crystal, symmetry, system, method, average nearest-neighbor outward relaxation at the defect site [Å], maximum host-atom displacement Δr_max [Å]
Ru3Ir5, Amm2, "neutral Ru vacancy (site 1 of 3), 32-atom cell", r2SCAN, -0.020, 0.032
CdPbSSe, "R3m, no. 160", "neutral missing S atom (VS), 28-atom simulation cell", PBEsol, -0.053, 0.305